DFT results

Crystal	Method	Remark	Activation barrier from the adsorbed reactant [eV]
the reaction RuO(C6H6)* → RuO* + C6H6* on Ru(10-15)	r2SCAN+rVV10//rev-vdW-DF2	the same calculation in rev-vdW-DF2 missed its lab check; a bond is so stretched that an adsorbate may be little more than its pieces	0.30
*NH2NH → *NH2N + *H over Mo(110)	RPBE//rev-vdW-DF2	-	1.08
decomposition of surface-bound CN into carbon and N adatoms on Ir(111)	optB88-vdW//rev-vdW-DF2	the same calculation in rev-vdW-DF2 missed its lab check	1.66